Q: What does PBE+D3(BJ) give for a two-dimensional (2D) nanosheet of 6H-cadmium(II) iodide in P3̄m1 (thickness of 4 layers)?
A: The ionization energy is 6.23 eV.

Q: What does PBE give for the (010) facet of ordered Sb₂Se₀.₅Te₂.₅ in C2/m (4.2 Å thick film)?
A: The ionization energy is 4.96 eV.

Task: estimate the PBE+D3(BJ) result for a two-dimensional (2D) nanosheet of 3R-molybdenum diselenide in R3m (thickness of 3 layers) (remark: doubtful).
Answer: ionization energy 4.85 eV

Q: What does PBEsol give for the (100) facet of theta-aluminium oxide (17.4 Å thick film)?
A: The ionization energy is 6.88 eV.

Task: estimate the r2SCAN result for the (010) facet of GaAlO₃ in Cc (5.6 Å thick film).
Answer: ionization energy 7.35 eV

Task: estimate the PBEsol result for the (11-20) surface of Si3Ge2Sn in P3m1 (6.0 Å film, hydrogen-capped).
Answer: ionization energy 4.72 eV

Task: estimate the PBEsol result for the (0001) facet of 4H-germanium in P6₃/mmc (slab thickness 13.4 Å, H-passivated).
Answer: ionization energy 4.32 eV

Task: estimate the LDA result for the (010) surface of CeRhAs in Pnma (4.3 Å film).
Answer: ionization energy 4.16 eV

Task: estimate the PBE0@PBE result for the (112̄0) facet of InAl₂P₃ in P3m1 (4.0 Å thick film).
Answer: ionization energy 6.69 eV

Task: estimate the HSE06@PBE result for the (001) facet of ordered Hf₀.₅Zr₀.₅O₂ in P2₁ (5.3 Å thick film).
Answer: ionization energy 5.09 eV

Q: What does PBEsol give for the (110) facet of cubic indium(III) phosphide in F4̄3m (4.2 Å thick film)?
A: The ionization energy is 5.44 eV.
Measurements on it find an ionisation energy of 5.68 eV (single crystal, (110) face, photoelectric threshold).

Q: What does LDA give for a two-dimensional (2D) nanosheet of 1T-hafnium diselenide (thickness of 5 layers)?
A: The ionization energy is 5.63 eV.

Q: What does PBE+D3 give for a two-dimensional (2D) nanosheet of CdGeCl₆ in R3 (thickness of 2 layers) (remark: doubtful)?
A: The ionization energy is 7.73 eV.

Task: estimate the PBEsol result for the (100) facet of polar orthorhombic zirconium oxide (5.3 Å thick film).
Answer: ionization energy 7.36 eV

Task: estimate the PBEsol result for a two-dimensional (2D) nanosheet of B₆C₃SeS₂ (remark: doubtful).
Answer: ionization energy 4.80 eV

Task: estimate the PBEsol result for the (112̄0) facet of AgInSTe in R3m (4.0 Å thick film).
Answer: ionization energy 5.86 eV